Simulation summary

r2SCAN+U predicts that CoPt2O3 (space group C2) has a magnetic moment of 0.25 μB per atom.
PBE predicts that YBiSe3 (space group P2/m, no. 10) has a magnetic moment of 0.00 μB per atom.
PBE predicts that SmNi2Ge2 (space group P4/nmm, no. 129) (remark: 4f moments left out) has a magnetic moment of 0.00 μB per atom.
PBE gives delta-MoN (space group P63mc, no. 186) a magnetic moment of 0.00 μB per atom.
r2SCAN+rVV10 gives RhTaTe4 (space group C2/m, no. 12) a magnetic moment of 0.00 μB per atom.
r2SCAN+rVV10 predicts that Os3C5O5Br7 (space group P1, no. 1) (remark: the magnetic order is undecided) has a magnetic moment of 0.00 μB per atom.
optB86b-vdW gives hexagonal YAlO3 (space group P63/mmc, no. 194) a magnetic moment of 0.00 μB per atom.
r2SCAN+rVV10 gives CsFeS2 (space group Immm, no. 71) a magnetic moment of 0.00 μB per atom.